| formula | case | theory | remark | base-10 logarithm of the reaction probability per incident gas molecule at 300 °C, if not blocked by the layer |
|---|---|---|---|---|
| reaction Ru(dmbd)(CO)3* → Ru(CO)3* + dmbd* on Ru(0001) precovered with 1.3 dmbd per nm² | 1.59 nm² cell, dmbd: 2,3-dimethylbutadiene | harmonic transition-state theory on rev-vdW-DF2 | this method missed its lab check on clean surfaces' barriers; a lower path may have been missed; only an estimate, as no saddle converged; may be too fast, as any rise to the separated fragments isn't counted | 0.0 |
| reaction Mo(CH2CHCH2)Cp(CO)2* → Mo(cyclo[CCHCHCHCH])(CH2CHCH2)(CO)2* + H* on Mo(110) precovered with 1.1 (Cp) per nm² | 1.75 nm² surface supercell | harmonic transition-state theory on RPBE//rev-vdW-DF2 | may be too fast, as any rise to the separated fragments isn't counted | 0.0 |
| decomposition of surface-bound O₂ to 2 surface-bound oxygen atoms on Rh(111) already carrying 4.0 Cl per nm² | 1.01 nm² surface supercell | harmonic transition-state theory on optB88-vdW//rev-vdW-DF2 | the same calculation in rev-vdW-DF2 missed its lab check on clean surfaces' barriers; any barrier to entering the layer is left out | 0.0 |